Computed values

Task: estimate the PET-OMat-S (machine-learned potential) result for rhombohedral FeAlAu2O4 in R-3m.
Answer: elastic tensor component C44 41.55 GPa, VRH Poisson's ratio 0.271, polycrystalline longitudinal elastic wave velocity vl 5.031 km/s, vt (polycrystal) 2.818 km/s and θD from the mean sound velocity 411.9 K

Task: estimate the EAM (force field) result for Fe3Cu4 in R3.
Answer: elastic tensor component C44 32.79 GPa, VRH Poisson's ratio 0.369, polycrystalline longitudinal elastic wave velocity vl 4.667 km/s, vt (polycrystal) 2.123 km/s and θD from the mean sound velocity 312.0 K

Task: estimate the CHGNet 0.3.0 (machine-learned potential) result for trigonal BaGeV2O8 in P-3m1.
Answer: elastic tensor component C44 15.93 GPa, VRH Poisson's ratio 0.330, polycrystalline longitudinal elastic wave velocity vl 4.885 km/s, vt (polycrystal) 2.463 km/s and θD from the mean sound velocity 326.1 K

Task: estimate the PET-MAD-S 1.6 (machine-learned potential) result for Ti2Au4Cd3 in P-3m1.
Answer: elastic tensor component C44 23.88 GPa, VRH Poisson's ratio 0.402, polycrystalline longitudinal elastic wave velocity vl 3.337 km/s, vt (polycrystal) 1.350 km/s and θD from the mean sound velocity 173.1 K

Q: What does PET-OMAD-S (machine-learned potential) give for ScTi2N3 in P-3m1?
A: The elastic tensor component C44 is 198.7 GPa, the VRH Poisson's ratio is 0.203, the polycrystalline longitudinal elastic wave velocity vl is 9.576 km/s, the vt (polycrystal) is 5.846 km/s and the θD from the mean sound velocity is 898.2 K.

Q: What does PET-MAD-S 1.6 (machine-learned potential) give for trigonal Ti2Si2MoC5 in P3m1 (P3m1 configuration, 12% heteroatomic pairs)?
A: The elastic tensor component C44 is 69.45 GPa, the Γ-point frequency of the computational cell's topmost phonon branch is 831.3 cm^-1, the configurational energy relative to the ordered P3m1 structure containing 25% unlike pairs is -1.785 meV per atom, the VRH Poisson's ratio is 0.299, the polycrystalline longitudinal elastic wave velocity vl is 8.355 km/s and the vt (polycrystal) is 4.470 km/s.

Q: What does MACE-MPA-0 (machine-learned potential) give for rhombohedral Rh3Zr2Y2 in R-3m?
A: The elastic tensor component C44 is 43.26 GPa, the VRH Poisson's ratio is 0.356, the polycrystalline longitudinal elastic wave velocity vl is 4.304 km/s, the vt (polycrystal) is 2.037 km/s and the θD from the mean sound velocity is 245.6 K.

Q: What does PET-OMat-S (machine-learned potential) give for tetragonal Nb2CoLaO7Br in P4/mmm?
A: The elastic tensor component C44 is 25.27 GPa, the VRH Poisson's ratio is 0.342, the polycrystalline longitudinal elastic wave velocity vl is 6.151 km/s, the vt (polycrystal) is 3.018 km/s and the θD from the mean sound velocity is 404.8 K.

Q: What does PET-OMAD-S (machine-learned potential) give for rhombohedral In4HgAs4S in R3m?
A: The elastic tensor component C44 is 20.50 GPa, the VRH Poisson's ratio is 0.310, the polycrystalline longitudinal elastic wave velocity vl is 3.784 km/s, the vt (polycrystal) is 1.984 km/s and the θD from the mean sound velocity is 218.2 K.

Task: estimate the PET-OMat-S (machine-learned potential) result for tetragonal Pd9CoV2 in P4/mmm.
Answer: elastic tensor component C44 103.6 GPa, VRH Poisson's ratio 0.300, polycrystalline longitudinal elastic wave velocity vl 5.013 km/s, vt (polycrystal) 2.678 km/s and θD from the mean sound velocity 364.0 K

Q: What does MACE-MPA-0 (machine-learned potential) give for rhombohedral InCuGe2O6 in R3?
A: The elastic tensor component C44 is 36.93 GPa, the VRH Poisson's ratio is 0.315, the polycrystalline longitudinal elastic wave velocity vl is 5.811 km/s, the vt (polycrystal) is 3.019 km/s and the θD from the mean sound velocity is 449.4 K.

Q: What does GGA-PBEsol give for tetragonal RhHf in P4/mmm?
A: The elastic tensor component C44 is 59.79 GPa.